Relaxed structures from a DFT study of Ge on As's site at the Ga core of the perfect 60° dislocation in GaAs (F-43m)

They can include metastable forms and reference structures, such as a clean host or a free molecule. Learned potentials proposed many of the starting structures, and made any amorphous part.

The defect in the dipole's cell (As287Ga288Ge, charge +1), relaxed in r2SCAN:
576
Lattice="18.9511 -19.7375 -0.8986 22.6495 19.7375 0.508 0 0 16.0337" pbc="T T T"
As 24.823 -0.435 -0.233
As 23.016 -3.708 0.008
Ga 18.338 -2.878 -0.008
Ga 25.326 -2.873 0.009
Ga 23.185 -6.173 0.138
As 16.097 -3.75 0.082
As 20.64 -16.86 0.212
Ga 23.02 -16.023 0.206
As 23.189 -13.557 0.237
As 25.609 -10.273 0.229
Ga 20.93 -9.453 0.222
As 20.876 -6.991 0.161
As 27.963 -6.919 0.203
Ga 16.271 -6.192 0.222
As 30.348 -3.434 0.178
Ga 16.113 -16.041 0.268
As 16.275 -13.584 0.332
Ga 25.554 -12.763 0.251
Ga 18.578 -12.743 0.267
As 18.625 -10.285 0.269
Ga 27.956 -9.437 0.268
Ga 30.307 -5.988 0.266
Ga 14.072 -9.48 0.388
As 14.014 -7.057 0.39
Ga 11.644 -3.013 0.411
As 11.136 -0.64 0.383
As 11.787 -10.287 0.518
Ga 32.904 -2.745 0.483
Ga 9.476 -6.367 0.623
As 7.162 -7.048 0.729
As 9.471 -3.985 0.75
As 40.428 -0.434 0.667
Ga 35.931 0.427 0.689
As 33.538 -0.328 0.771
As 36.456 2.862 0.842
Ga 5.171 -2.851 0.879
Ga 1.194 0.441 1.049
Ga 32.136 3.986 1.021
Ga 34.445 7.044 0.966
As 5.708 -0.436 1.074
Ga 8.132 0.336 1.069
As 8.82 2.747 1.138
As 32.128 6.371 1.078
As 29.894 3.139 1.165
Ga 27.565 7.075 1.247
Ga 29.815 10.282 1.168
Ga 11.356 3.455 1.266
As 11.315 6.003 1.25
Ga 13.651 6.925 1.327
As 13.658 9.443 1.274
As 27.522 9.496 1.263
Ga 25.331 13.593 1.342
Ga 25.457 3.736 1.413
As 18.405 6.15 1.409
As 25.316 6.184 1.357
Ga 20.712 6.98 1.405
As 20.669 9.443 1.377
Ga 16.004 10.266 1.353
Ga 22.973 10.281 1.353
As 16.068 12.75 1.359
As 23.029 12.74 1.382
Ga 18.423 13.557 1.398
As 25.505 16.045 1.423
As 14.445 -0.539 1.545
As 16.253 2.835 1.463
As 23.216 2.858 1.508
Ga 18.557 3.684 1.494
As 18.624 16.023 1.459
Ga 20.994 16.864 1.468
As 21.367 -0.44 1.748
Ga 16.677 0.388 1.667
Ga 23.629 0.417 1.731
As 28.281 -0.359 1.756
As 19.519 -3.714 2.019
Ga 21.8 -2.882 1.982
Ga 30.291 0.9 1.978
As 26.609 -3.656 2.058
Ga 14.931 -2.923 2.067
Ga 28.959 -2.77 2.107
Ga 19.53 -16.024 2.223
Ga 22.04 -12.733 2.241
As 22.095 -10.267 2.229
Ga 24.427 -9.452 2.223
As 17.422 -7.012 2.227
As 24.392 -6.976 2.158
Ga 19.703 -6.171 2.156
Ga 26.722 -6.136 2.182
As 17.196 -16.885 2.263
As 19.71 -13.564 2.266
Ga 15.18 -12.733 2.348
As 29.12 -10.317 2.292
Ga 17.486 -9.461 2.277
As 31.48 -6.888 2.304
As 15.201 -10.296 2.379
Ga 12.873 -6.263 2.411
As 12.747 -3.85 2.397
Ga 10.641 -9.52 2.544
Ga 33.859 -6.126 2.455
As 34.021 -3.642 2.509
As 10.615 -7.121 2.602
Ga 36.454 -2.866 2.571
As 36.978 -0.433 2.696
Ga 39.352 0.415 2.682
Ga 6.074 -6.203 2.756
Ga 8.462 -3.089 2.795
Ga 32.57 0.717 2.776
As 6.16 -3.773 2.86
Ga 35.454 3.783 2.862
As 2.272 -0.412 3.049
As 33.165 3.079 2.989
As 35.539 6.208 2.951
As 9.047 -0.723 3.096
Ga 4.648 0.44 3.077
As 5.201 2.867 3.108
Ga 7.651 3.625 3.137
Ga 30.993 7.124 3.102
Ga 28.762 3.914 3.186
As 7.759 6.115 3.161
As 28.714 6.321 3.242
Ga 10.14 6.893 3.233
As 30.964 9.524 3.155
As 12.667 2.708 3.309
As 24.113 9.455 3.35
Ga 12.49 10.321 3.257
Ga 26.393 10.31 3.28
As 26.426 12.746 3.331
Ga 13.146 0.24 3.427
As 26.601 2.913 3.429
Ga 14.988 3.638 3.424
As 14.879 6.122 3.355
As 21.883 6.158 3.415
Ga 17.208 6.962 3.401
Ga 24.163 7.004 3.364
As 17.182 9.438 3.365
Ga 19.509 10.262 3.382
As 19.574 12.729 3.4
Ga 21.901 13.565 3.395
Ga 24.434 16.892 3.442
As 19.768 2.856 3.523
Ga 22.045 3.7 3.496
As 22.101 16.025 3.463
As 17.898 -0.444 3.718
Ga 20.163 0.408 3.711
Ga 27.062 0.496 3.715
As 24.834 -0.431 3.775
As 23.019 -3.706 4.016
Ga 18.337 -2.878 4
Ga 25.33 -2.87 4.018
Ga 23.186 -6.171 4.146
As 16.097 -3.751 4.09
As 20.641 -16.859 4.221
Ga 23.021 -16.023 4.216
As 23.189 -13.557 4.246
As 25.609 -10.273 4.238
Ga 20.931 -9.452 4.23
As 20.877 -6.99 4.169
As 27.962 -6.92 4.212
Ga 16.27 -6.193 4.23
As 30.34 -3.437 4.192
Ga 16.114 -16.041 4.278
As 16.274 -13.584 4.341
Ga 25.555 -12.763 4.26
Ga 18.578 -12.743 4.276
As 18.625 -10.285 4.277
Ga 27.957 -9.438 4.277
Ga 30.306 -5.991 4.278
Ga 14.071 -9.482 4.397
As 14.013 -7.058 4.399
Ga 11.644 -3.012 4.42
As 11.136 -0.639 4.392
As 11.786 -10.29 4.527
Ga 32.88 -2.742 4.503
Ga 9.476 -6.366 4.632
As 7.162 -7.043 4.738
As 40.431 -0.436 4.678
As 33.49 -0.317 4.747
Ga 35.903 0.437 4.705
As 9.471 -3.984 4.758
Ga 5.172 -2.852 4.889
As 36.453 2.864 4.852
Ga 32.139 3.967 5.022
Ga 34.444 7.041 4.975
As 5.708 -0.437 5.083
Ga 8.132 0.336 5.078
Ga 1.197 0.441 5.058
As 8.82 2.747 5.147
As 32.13 6.357 5.08
As 29.901 3.116 5.17
Ga 29.813 10.289 5.179
Ga 11.356 3.455 5.274
As 11.315 6.004 5.259
Ga 13.652 6.924 5.335
Ga 27.557 7.088 5.256
As 13.658 9.444 5.283
As 27.519 9.506 5.272
Ga 25.45 3.739 5.427
As 18.407 6.148 5.419
As 25.313 6.187 5.366
Ga 20.713 6.98 5.415
As 20.671 9.443 5.387
Ga 16.004 10.268 5.359
Ga 22.974 10.28 5.362
As 23.03 12.739 5.391
As 16.067 12.755 5.365
Ga 18.425 13.555 5.406
Ga 25.332 13.591 5.352
As 25.506 16.044 5.433
As 16.254 2.834 5.472
As 23.212 2.858 5.517
Ga 18.559 3.683 5.503
As 18.626 16.02 5.47
Ga 20.997 16.862 5.476
As 14.445 -0.539 5.553
Ga 16.677 0.387 5.676
Ga 23.627 0.417 5.736
As 21.366 -0.44 5.754
As 28.278 -0.36 5.776
As 19.519 -3.714 6.027
Ga 21.8 -2.882 5.989
As 26.609 -3.656 6.068
Ga 14.931 -2.924 6.076
Ga 28.959 -2.774 6.129
Ga 30.27 0.905 6.086
Ga 19.528 -16.025 6.231
Ga 22.039 -12.733 6.25
As 22.094 -10.267 6.237
Ga 24.426 -9.452 6.232
As 17.422 -7.012 6.235
As 24.392 -6.976 6.167
Ga 19.703 -6.171 6.164
Ga 26.722 -6.136 6.192
As 17.193 -16.886 6.272
As 19.708 -13.565 6.274
As 29.12 -10.317 6.301
Ga 17.485 -9.461 6.286
As 31.479 -6.888 6.315
Ga 15.179 -12.733 6.358
As 15.201 -10.297 6.387
Ga 12.873 -6.264 6.419
As 12.747 -3.85 6.405
Ga 33.857 -6.125 6.463
As 34.018 -3.641 6.515
Ga 10.641 -9.521 6.553
As 10.615 -7.122 6.61
Ga 36.451 -2.866 6.579
As 36.967 -0.432 6.699
Ga 39.345 0.415 6.686
Ga 6.074 -6.203 6.767
Ga 8.462 -3.089 6.804
Ga 32.574 0.72 6.8
As 6.16 -3.773 6.87
Ga 35.456 3.782 6.876
As 33.165 3.082 7
As 35.538 6.207 6.961
As 9.047 -0.723 7.105
As 2.271 -0.413 7.058
Ga 4.647 0.44 7.085
As 5.201 2.866 7.117
Ga 7.651 3.624 7.146
Ga 30.994 7.121 7.103
Ga 28.758 3.921 7.182
As 7.759 6.114 7.17
As 28.711 6.326 7.241
Ga 10.139 6.893 7.242
As 30.964 9.522 7.16
As 12.667 2.707 7.317
Ga 12.49 10.32 7.266
Ga 26.393 10.308 7.295
As 26.426 12.745 7.342
Ga 13.146 0.24 7.436
As 26.6 2.91 7.436
Ga 14.989 3.637 7.432
As 14.879 6.122 7.363
As 21.883 6.157 7.425
Ga 17.207 6.963 7.408
Ga 24.164 7.005 7.375
As 17.181 9.44 7.371
As 24.113 9.456 7.36
Ga 19.509 10.262 7.39
As 19.573 12.729 7.409
Ga 21.901 13.565 7.404
As 19.768 2.855 7.533
Ga 22.046 3.7 7.508
As 22.099 16.024 7.473
Ga 24.432 16.891 7.451
As 17.9 -0.443 7.726
Ga 20.166 0.408 7.721
Ga 27.047 0.488 7.731
As 24.822 -0.434 7.783
As 23.016 -3.708 8.024
Ga 18.338 -2.878 8.009
Ga 25.327 -2.872 8.028
As 16.097 -3.751 8.099
As 20.638 -16.86 8.23
Ga 23.019 -16.024 8.224
As 25.608 -10.274 8.246
Ga 20.929 -9.453 8.239
As 20.876 -6.991 8.177
As 27.961 -6.92 8.221
Ga 16.27 -6.193 8.238
Ga 23.185 -6.173 8.155
As 30.344 -3.436 8.204
Ga 16.11 -16.043 8.288
As 16.274 -13.586 8.35
As 23.188 -13.557 8.254
Ga 25.554 -12.764 8.268
Ga 18.577 -12.744 8.285
As 18.624 -10.286 8.286
Ga 27.956 -9.438 8.286
Ga 30.305 -5.99 8.289
Ga 14.071 -9.482 8.405
As 14.013 -7.058 8.407
Ga 11.644 -3.013 8.428
As 11.136 -0.64 8.401
As 11.787 -10.29 8.535
Ga 32.896 -2.74 8.522
Ga 9.476 -6.367 8.641
As 7.163 -7.049 8.747
As 40.422 -0.435 8.685
Ga 35.907 0.426 8.723
As 9.471 -3.985 8.767
As 33.501 -0.318 8.756
Ga 5.171 -2.852 8.897
As 36.451 2.859 8.865
Ga 32.132 3.977 9.029
Ga 34.443 7.04 8.985
As 5.708 -0.437 9.092
Ga 8.132 0.336 9.087
Ga 1.19 0.441 9.065
As 32.127 6.365 9.086
As 8.82 2.746 9.156
As 29.889 3.135 9.164
Ga 29.815 10.281 9.188
Ga 11.356 3.454 9.283
As 11.315 6.003 9.267
Ga 13.651 6.924 9.343
Ga 27.566 7.074 9.271
As 13.658 9.443 9.292
As 27.523 9.496 9.283
Ga 25.457 3.738 9.437
As 18.406 6.15 9.427
As 25.315 6.185 9.376
Ga 20.712 6.98 9.424
As 20.669 9.443 9.396
Ga 16.003 10.269 9.365
Ga 22.973 10.28 9.371
As 23.029 12.739 9.4
As 16.065 12.754 9.372
Ga 18.422 13.558 9.414
Ga 25.331 13.592 9.361
As 25.506 16.044 9.442
As 16.253 2.834 9.48
As 23.217 2.857 9.527
Ga 18.558 3.684 9.511
As 18.619 16.024 9.482
Ga 20.99 16.864 9.485
As 14.445 -0.539 9.562
Ga 16.677 0.387 9.684
As 21.367 -0.44 9.766
As 28.277 -0.363 9.776
Ga 23.63 0.416 9.751
As 19.519 -3.714 10.036
Ga 21.8 -2.882 9.998
Ga 30.285 0.901 10.006
As 26.605 -3.659 10.075
Ga 14.931 -2.924 10.084
Ga 28.955 -2.779 10.139
Ga 19.523 -16.026 10.24
As 22.093 -10.268 10.246
Ga 24.425 -9.454 10.24
As 17.422 -7.013 10.244
As 24.39 -6.978 10.175
Ga 19.702 -6.171 10.173
Ga 26.718 -6.139 10.201
As 17.189 -16.89 10.282
As 19.707 -13.566 10.283
Ga 22.037 -12.734 10.258
As 29.119 -10.319 10.31
Ga 17.485 -9.462 10.294
As 31.478 -6.89 10.324
Ga 15.177 -12.735 10.367
As 15.2 -10.297 10.396
Ga 12.872 -6.264 10.428
As 12.747 -3.851 10.413
Ga 33.856 -6.119 10.468
As 34.006 -3.644 10.543
Ga 10.64 -9.522 10.561
As 10.615 -7.123 10.618
Ga 36.435 -2.856 10.589
As 36.955 -0.425 10.732
Ga 39.329 0.411 10.696
Ga 6.075 -6.205 10.774
Ga 8.462 -3.09 10.812
Ga 32.543 0.701 10.811
As 6.16 -3.774 10.878
Ga 35.445 3.776 10.889
As 33.157 3.072 10.992
As 35.538 6.203 10.97
As 9.047 -0.723 11.114
As 2.269 -0.412 11.065
Ga 4.645 0.44 11.093
As 5.2 2.866 11.125
Ga 30.998 7.113 11.119
Ga 7.65 3.624 11.154
Ga 28.776 3.894 11.21
As 7.758 6.114 11.178
Ga 10.139 6.892 11.25
As 30.965 9.515 11.171
As 12.667 2.708 11.326
As 28.72 6.305 11.258
Ga 12.488 10.321 11.274
Ga 26.393 10.308 11.3
As 26.426 12.744 11.349
Ga 13.146 0.24 11.444
As 26.605 2.909 11.448
Ga 14.988 3.638 11.441
As 14.878 6.123 11.372
As 21.883 6.157 11.433
Ga 17.206 6.965 11.416
Ga 24.164 7.004 11.384
As 17.18 9.442 11.38
As 24.113 9.455 11.368
Ga 19.507 10.264 11.399
As 19.571 12.731 11.417
Ga 21.898 13.566 11.412
As 19.768 2.856 11.541
Ga 22.046 3.7 11.515
As 22.098 16.026 11.48
Ga 24.43 16.892 11.459
As 17.899 -0.444 11.735
Ga 20.163 0.408 11.729
Ga 27.067 0.491 11.739
As 24.835 -0.431 11.795
As 23.017 -3.707 12.033
Ga 18.338 -2.878 12.017
Ga 25.328 -2.871 12.036
As 16.097 -3.751 12.107
As 20.638 -16.861 12.237
Ga 23.018 -16.024 12.232
Ga 20.93 -9.453 12.247
As 20.876 -6.991 12.186
As 27.956 -6.929 12.229
Ga 16.27 -6.194 12.247
Ga 23.185 -6.172 12.163
As 30.335 -3.457 12.205
Ga 16.098 -16.044 12.295
As 23.187 -13.559 12.262
Ga 25.552 -12.766 12.276
Ga 18.576 -12.744 12.293
As 18.625 -10.286 12.294
As 25.605 -10.277 12.255
Ga 27.952 -9.442 12.294
Ga 30.294 -5.993 12.293
As 16.274 -13.587 12.358
Ga 14.07 -9.484 12.414
As 14.013 -7.059 12.415
Ga 11.644 -3.013 12.437
As 11.136 -0.64 12.409
As 11.786 -10.293 12.543
Ga 32.867 -2.676 12.527
Ga 9.476 -6.367 12.649
As 40.424 -0.435 12.69
Ga 35.795 0.419 12.732
As 7.163 -7.047 12.755
As 9.471 -3.985 12.775
Ge 33.416 -0.301 12.789
Ga 5.171 -2.852 12.905
As 36.449 2.842 12.872
Ga 32.144 3.949 13.036
Ga 34.441 7.036 12.993
As 5.707 -0.436 13.099
Ga 8.131 0.336 13.094
Ga 1.19 0.44 13.073
As 32.131 6.343 13.098
As 8.819 2.746 13.164
As 29.916 3.073 13.187
Ga 29.815 10.283 13.195
Ga 11.355 3.455 13.291
As 11.315 6.004 13.275
Ga 27.565 7.077 13.274
As 13.658 9.445 13.3
As 27.522 9.498 13.289
Ga 25.456 3.736 13.446
As 18.406 6.15 13.435
As 25.316 6.184 13.384
Ga 13.651 6.926 13.352
Ga 20.712 6.981 13.432
As 20.669 9.444 13.403
Ga 16.002 10.272 13.374
Ga 22.973 10.281 13.379
As 23.028 12.74 13.408
As 16.064 12.758 13.381
Ga 18.42 13.56 13.422
Ga 25.331 13.592 13.368
As 25.505 16.044 13.449
As 16.253 2.835 13.489
As 23.215 2.857 13.535
Ga 18.558 3.684 13.519
As 18.619 16.025 13.485
Ga 20.989 16.864 13.492
As 14.445 -0.539 13.57
Ga 16.677 0.388 13.692
As 21.366 -0.44 13.772
As 28.296 -0.363 13.788
Ga 23.628 0.416 13.753
As 19.519 -3.714 14.044
Ga 21.8 -2.882 14.006
As 26.605 -3.66 14.085
Ga 14.931 -2.924 14.092
Ga 28.955 -2.78 14.13
Ga 19.525 -16.025 14.247
Ga 24.425 -9.454 14.249
As 24.39 -6.978 14.184
Ga 19.703 -6.171 14.181
Ga 26.719 -6.139 14.208
Ga 30.286 0.892 14.22
As 17.192 -16.888 14.286
As 19.708 -13.566 14.291
Ga 22.038 -12.734 14.266
As 22.094 -10.268 14.254
As 29.119 -10.318 14.318
Ga 17.486 -9.461 14.302
As 17.422 -7.012 14.252
As 31.48 -6.888 14.328
Ga 15.179 -12.733 14.374
As 15.201 -10.296 14.404
Ga 12.873 -6.264 14.436
As 12.747 -3.851 14.422
Ga 33.861 -6.124 14.486
As 34.02 -3.652 14.518
Ga 10.64 -9.522 14.569
As 10.615 -7.123 14.627
Ga 36.443 -2.859 14.595
As 36.974 -0.425 14.698
Ga 39.34 0.412 14.702
Ga 6.074 -6.204 14.782
Ga 8.462 -3.089 14.82
As 6.16 -3.774 14.885
Ga 32.607 0.722 14.852
Ga 35.453 3.781 14.885
As 33.162 3.091 15.034
As 35.54 6.207 14.979
As 9.046 -0.723 15.122
As 2.269 -0.411 15.073
Ga 4.645 0.44 15.101
As 5.2 2.866 15.133
Ga 30.997 7.114 15.12
Ga 7.65 3.624 15.162
Ga 28.777 3.903 15.187
As 7.759 6.114 15.187
As 30.965 9.516 15.177
As 12.667 2.708 15.334
As 28.717 6.311 15.26
Ga 10.139 6.893 15.259
Ga 12.489 10.323 15.283
Ga 26.394 10.307 15.308
Ga 14.988 3.638 15.449
As 14.878 6.123 15.38
As 21.883 6.158 15.441
Ga 17.206 6.965 15.424
Ga 24.164 7.004 15.39
As 17.18 9.442 15.388
As 24.113 9.456 15.376
Ga 19.507 10.264 15.407
As 19.571 12.731 15.424
As 26.426 12.744 15.357
Ga 21.899 13.567 15.42
Ga 13.146 0.24 15.453
As 19.768 2.856 15.549
As 26.61 2.906 15.452
Ga 22.046 3.7 15.522
As 22.098 16.026 15.487
Ga 24.43 16.893 15.466
As 17.9 -0.443 15.743
Ga 20.165 0.409 15.737
Ga 27.051 0.479 15.731
